Calculated properties

Q: What does scalar-relativistic PBE0 give for a pair of neutral B and La atoms in vacuum (lowest electronic state found, head-on collision, by centre-of-mass energy) (remark: not checked against measurements)?
A: The turning-point distance for a collision energy of 1000 eV is 0.414 Å and the turning-point distance for a collision energy of 3000 eV is 0.261 Å.

Task: estimate the r2SCAN+rVV10 result for dicarbonyl(cyclopentadienyl)(ethyl)ruthenium adsorbed on a full inhibitor layer of acetic acid (bound by AcOH + NH2* → C2H3O2* + NH3; 4.3 per nm²) on a-Si3N4 with an areal density of 4.3 per nm² for NH2 and 4.3 per nm² for NH (1.16 nm² cell) (remark: not checked against measurements; one patch of a glass that a learned potential made; the slab has a lower form).
Answer: molecular adsorption energy, E(surface + molecule) − E(surface) − E(molecule) -0.84 eV

Q: What does ωB97X-D3(BJ) give for the gas-phase oxidative addition IrCp + SiH2Cl2 → Ir(SiH2Cl)CpCl?
A: The Hirshfeld charge of the iridium atom in the product is 0.12 e.

Task: estimate the LAK on r2SCAN geometries result for an O atom (bonded to 1 In and 2 Ga; 3.71 Å from the defect) at interstitial H (charge -1; as H on metal; nearest metals In at 1.7 Å, In at 3.0 Å, Ga at 3.2 Å, In at 3.3 Å and Zn at 3.6 Å) in amorphous InGaZnO4 of low density (4.75 g/cm³) (remark: such values missed their lab check; a learned potential made the glass; usually not the lowest form at this charge).
Answer: ¹⁷O quadrupolar coupling constant C_Q 3.76 MHz

Q: What does a mean-field microkinetic model on optB88-vdW//rev-vdW-DF2 (worse than guessing on published processes) give for thermal ALD of CoSi2 on Si-terminated CoSi2(111) from Co(Me-amd)2, then SiCl4, then H2 (doses: 10 Pa for 2 s then 100 Pa for 10 s then 100 Pa for 10 s, with 5 s purges, Me-amd: N,N'-dimethylacetamidinate) (remark: this model missed its lab check; growth from the precursor alone may be false; the precursor already loosens a ligand as it lands; the model has no sink for the precursor's carbon, so any that stays limits growth; no growth of CoSi2, with solid C favoured; that may be false, as this functional puts deposition too far uphill; not yet steady)?
A: The net growth per cycle (GPC) of Co at 200 °C is 0.027 atoms/nm² and the net growth per cycle (GPC) of Si at 200 °C is 0.00 atoms/nm².

Task: estimate the r2SCAN+rVV10//rev-vdW-DF2 result for the surface reaction CHCHC(O)CHCCHC(ads) + O(ads) → CCHC(O)CHCCHC(ads) + OH(ads) on Ru(0001) (remark: the same calculation in rev-vdW-DF2 missed its lab check).
Answer: transition-state energy relative to the separately adsorbed reactants 1.56 eV

Q: What does optB88-vdW//rev-vdW-DF2 give for TiF3 (Pm-3m) (remark: not checked against measurements; open d shells are described poorly without a U)?
A: The ΔfG at T = 200 °C, harmonic, referenced to Ti(s) + F2(g) at p(F2) = 1 bar is -3.212 eV per atom, the ΔfG at T = 300 °C, harmonic, referenced to Ti(s) + F2(g) at p(F2) = 1 bar is -3.153 eV per atom and the ΔfG at T = 400 °C, harmonic, referenced to Ti(s) + F2(g) at p(F2) = 1 bar is -3.094 eV per atom.

Task: estimate the r2SCAN+rVV10 result for W grown pseudomorphically on Au(111) (1 monolayer).
Answer: workfunction 5.77 eV, shortest distance between the first layer and substrate Au atoms 2.79 Å, QTAIM (Bader) charge per atom of the first layer 0.33 e, absolute Hirshfeld spin moment per atom of the top layer 0.00 Bohr magnetons and εd − EF (top layer) 0.02 eV